Within PET-OMat-S (machine-learned potential), Fe replacing Mo (Fe_Mo) (next to 1 S, 2 Se and 3 Te) in Mo3S2SeTe3 in Cm (1 in 15) (remark: doubtful: it includes the strain energy of another functional's geometry) is found to have a substitutional energy of 1.67 eV.
Within HSE, In replacing Mg (In_Mg) in SnLaMg in P63/mmc (1 in 12) (remark: doubtful: it includes the strain energy of another functional's geometry) is found to have a substitutional energy of 0.17 eV.
Within GGA-PBEsol, Ag replacing Ni (Ag_Ni) in In2Cu2NiPdZr2 in P-4m2 (1 in 4) is found to have a substitutional energy of 0.58 eV.
Within PET-OMat-S (machine-learned potential), Br substituting for S in AsS in C2/m (1 in 24) (remark: doubtful: it includes the strain energy of another functional's geometry) is found to have a substitutional energy of 0.46 eV.
Within HSE, Li replacing Cu (Li_Cu) in Al4CuPd3La2 in P-4m2 (1 in 4) is found to have a substitutional energy of 0.26 eV.
Ge replacing P (Ge_P) (site 2 of 4) in Al7InP4As4 in Pm (1 in 16) was studied in r2SCAN+D3(BJ)+SOC (remark: doubtful: it includes the strain energy of another functional's geometry), where its substitutional energy equals 2.53 eV.
In replacing Si (In_Si) in ZrHf2SiC4 in P3m1 (1 in 4) was studied in GGA-PBEsol (remark: doubtful), where its substitutional energy equals 1.61 eV.
Ir substituting for Ge in chalcopyrite CdGeAs2 in I-42d (1 in 8) was studied in LDA (remark: doubtful: it includes the strain energy of another functional's geometry), where its substitutional energy equals 1.55 eV.